Calculated properties

Calculations on Li on Zn's site at the intrinsic stacking fault on (111) in ZnSe in F-43m (charge -1) with DFT (r2SCAN) yield a Bader charge of Li (on the site nearest the fault plane) of 0.87 e, a distance from Li to its nearest atom (on the site nearest the fault plane) of 2.48 Å, a Bader charge of Li (far from the fault) of 0.87 e and a distance from Li to its nearest atom (far from the fault) of 2.473 Å.

With detailed balance with unit sticking on rev-vdW-DF2, we obtain for adsorbed Al(CH₃)₂F on Mo(111) (remark: this method missed its lab check on binding energies) a log10 of the desorption rate constant in s⁻¹ (200 °C) of -13.0, a log10 of the desorption rate constant in s⁻¹ (300 °C) of -7.5 and a log10 of the desorption rate constant in s⁻¹ (400 °C) of -3.7.

With a mean-field microkinetic model on optB88-vdW//rev-vdW-DF2 (worse than guessing on published processes), we obtain for Ir-on-Ir(111) thermal ALD (precursor: Ir(acac)(CO)₂, first co-reactant: HI, second co-reactant: H₂) (doses: 10 Pa for 2 s then 100 Pa for 10 s then 100 Pa for 10 s, with 5 s purges, acac: acetylacetonate) (remark: this model missed its lab check; the model has no sink for the precursor's carbon, so any that stays limits growth; self-limited growth, with solid C favoured) a net Ir growth per cycle (200 °C) of 1.6 atoms/nm² and a net Ir growth per cycle (300 °C) of 3.0 atoms/nm².

Calculations on interstitial H in amorphous In-Ga-Zn oxide (In:Ga:Zn = 2:1:2) with hybrid DFT (HSE06) (remark: a learned potential made the glass; not checked against measurements; some of its traps are shallow in r2SCAN, and may ionise in a larger cell) yield a standard deviation over sites of the energy as a hydroxyl beside two trapped electrons less that as a hydride (charge -1) of 0.34 eV.

Calculations on surface-bound SiBr₃N(CH₃)₂ on silicon-terminated Mo₅Si₃(110) with detailed balance with unit sticking on r²SCAN+rVV10//rev-vdW-DF2 (remark: the same calculation in rev-vdW-DF2 missed its lab check on binding energies) yield a log10 of the desorption rate constant in s⁻¹ (200 °C) of 11.3, a log10 of the desorption rate constant in s⁻¹ (300 °C) of 12.4 and a log10 of the desorption rate constant in s⁻¹ (400 °C) of 13.2.

With dielectric-dependent range-separated hybrid r²SCAN, we obtain for Bi adsorbed on free-standing single-layer InSe (remark: such values missed their lab check) a transition level above valence band (+1/0) of 1.65 eV, a transition level below conduction band (+1/0) of 1.53 eV and a transition level relative to the vacuum level (+1/0) of -5.30 eV.

With r²SCAN+rVV10, we obtain for a surface Si atom (bonded to 3 Si, and to B of the adsorbate; level with the adsorbate-free surface's top heavy atom) beside the adsorbed product of the step Si-H* + B2H6 → Si-B2H5* + H2 on Si(100)-(2×1) with the dangling bond of every dimer atom saturated by one H (θ = 0.85 nm⁻²) (remark: the product may have lower forms) a shortest bond length Si-Si of 2.36 Å, a longest bond length Si-Si of 2.41 Å and a bond length Si-B (to the adsorbate) of 2.02 Å.

With transition-state theory on ωB97M-V//r²SCAN+rVV10, we obtain for the reaction OH* + toluidine → C7H8N* + H2O (toluidine = p-toluidine) on a-HfO₂ with a surface OH coverage of 6.7 per nm² (1.19 nm² supercell, gas pressure 10 Pa) (remark: not checked against measurements; one patch of a glass that a learned potential made; with estimated vibrations) a Arrhenius activation energy of desorption of the gaseous product (250 °C) of 0.86 eV and a log10 of the rate constant of desorption of the gaseous product in s⁻¹ (250 °C) of 8.3.